First-principles data

With r²SCAN0, we obtain for SnSiGeC3 (Cm) (remark: doubtful: it includes the strain energy of another functional's geometry) an enthalpy of mixing ΔH_mix from the P3m1 end members SnSi₂C₃ and SnGe₂C₃ of -2.069 meV/atom.

Calculations on Sn₃SiGe₅C₉ (P31m) with TPSS (remark: doubtful: it includes the strain energy of another functional's geometry) yield an enthalpy of mixing ΔH_mix from the P3m1 end members SnSi₂C₃ and SnGe₂C₃ of -1.165 meV/atom.